Simulation summary

Formula  Case  Theory  Remark  Et − Ev (+4/+3), a-InGa₃Zn₂O₈ [eV]  Et − Ev (+4/+2), a-InGa₃Zn₂O₈ [eV]
oxygen vacancy with 2 incorporated hydrogen atoms near the interface of amorphous HfO₂ on amorphous InGa₃Zn₂O₈  z = 5.8 Å into amorphous HfO₂, with z = 0 at interface 1  DFT (r2SCAN)  one site in one model; one charge is only metastable; the passivant doesn't stay bonded at the defect; the same calculation in HSE06 missed its lab check  3.89  2.26